compound	symmetry	system	theory	remark	result
HfGaSn	P4/nmm	-	r2SCAN	-	E_form -0.13 eV per atom
monoclinic YAsF14B2	P2_1/m	-	r2SCAN	-	average surface energy γ_avg of the Wulff particle 0.19 J/m2; Wulff area ratio A_{hkl}/A_total for the dominant form 43 %; ECS flatness 1.63; equilibrium crystal shape (ECS) elongation 1.8; sphericity of the Wulff shape 0.80; E_f of a 5 nm nanoparticle -3.092 eV per atom
Zr4TlC2	P63/mmc	-	r2SCAN	-	V/N 18.0 Å³/atom
tetragonal Be2ZnHgTe4	I-4	-	r2SCAN+rVV10	-	V/N 26.4 Å³/atom
orthorhombic Mo2NbSi6	C222	-	r2SCAN	-	bulk modulus B 207 GPa
hexagonal ScCsSe2	P6_3/mmc	(0001) facet	r2SCAN+rVV10	-	ionisation energy 1.34 eV
BiCu16Zn7AlGe7S32	P-42m	-	B3LYP	-	net magnetic moment μ 0.00 Bohr magnetons per atom
Co4GeSi7	Fd-3m	-	r2SCAN	-	V/N 12.7 Å³/atom
tetragonal Sn2Fe	I4/mcm	(101) facet, slab: large	r2SCAN	-	energy of hydrogen adsorption with the regularized-restored SCAN (r²SCAN) functional 0.09 eV; r2SCAN E_ad(CO) -1.41 eV; ΔE(H*) − ΔE(CO*) computed with r2SCAN 1.50 eV
orthorhombic ScMn4N5	Immm	(105) facet	r2SCAN	-	workfunction 3.63 eV
monoclinic MgNaSiTeSe2	C2/m	-	the study of doping limits (r2SCAN, against HSE06's band edges)	-	p-type doping limit above the VBM 0.65 eV; depth of the n-type pinning level below the bottom of the conduction band 1.52 eV; min(n-type doping limit below CBM, p-type doping limit above VBM) 0.65 eV
monoclinic LiHTeO4	Pc	(010) facet	r2SCAN+D4	-	surface energy σ 0.56 J/m2
Ba3Cr4P4	I4/mmm	-	r2SCAN+rVV10	-	bulk modulus B 33 GPa
hexagonal Ti3SiN2	P6_3/mmc	neutral N-site vacancy	r2SCAN	-	total magnetic moment change ΔM upon vacancy formation 0.00 Bohr magnetons
tetragonal MnCaF4	P4/mmm	-	r2SCAN+U	-	E_form -3.58 eV per atom
rhombohedral Ru4WSc3	R-3m	(12-38) facet	r2SCAN	-	surface energy σ 2.58 J/m2
Hf2NiAl3	R-3m	-	PBEsol	-	V/N 15.9 Å³/atom
orthorhombic Cu3TaPo3Se	Pma2	-	r2SCAN	-	elastic shear modulus 21 GPa; modulus of elasticity 52 GPa
CuCdGaS3	Cm	-	r2SCAN	-	V/N 20.7 Å³/atom
hexagonal Ru3Sc5	P6_3/mcm	-	r2SCAN	-	calculated bandgap 0.00 eV
LaPd3S4	Pm-3n	(110) surface	LDA	-	surface energy σ 1.04 J/m2
TiNaSi2O6 pyroxene	C2/c	(110) facet	r2SCAN	-	surface energy σ 0.92 J/m2
PdSn4	P3121	-	r2SCAN	-	ρ_calc 7.90 g cm⁻³; decomposition energy (negative if stable) 72 meV per atom; cohesive energy E_c 3.56 eV per atom; Fermi-level density of states 0.36 per eV per atom
monoclinic Y3NdS6	P2_1/m	-	r2SCAN+rVV10	-	V/N 21.9 Å³/atom
TiVMoN3	P-6	(11-21) surface	r2SCAN	-	surface energy σ 2.43 J/m2
GaAl4Sb5	Cmc21	-	r2SCAN+rVV10	-	net magnetic moment μ 0.00 Bohr magnetons per atom
trigonal Sc7Sb3Te6	P-31m	-	r2SCAN+rVV10	-	elastic shear modulus 31 GPa; modulus of elasticity 78 GPa
orthorhombic Ni2CaO4	Cmcm	-	r2SCAN	the magnetic order is undecided	net magnetic moment μ 0.29 Bohr magnetons per atom
tetragonal Nb3Ra2CsO10	P4/mmm	-	r2SCAN	-	net magnetic moment μ 0.00 Bohr magnetons per atom
cubic W4BaK3O12	Im-3m	-	r2SCAN	the magnetic order is undecided	net magnetic moment μ 0.02 Bohr magnetons per atom
rhombohedral NdSb5O12	R-3m	-	HSE06	4f levels left out	calculated smallest direct band-gap energy E_g,dir 4.94 eV
tetragonal AgLiKSbS4	I-4	-	HSE06	-	calculated smallest direct band-gap energy E_g,dir 2.46 eV